Computed values

Calculations on GaHf4S8 [R-3m] with r²SCAN yield a magnetic moment per atom of 0.00 μB per atom.
With r2SCAN+rVV10, we obtain for AgMg3Pd(PO4)3 [#74] a bulk modulus of 113 GPa.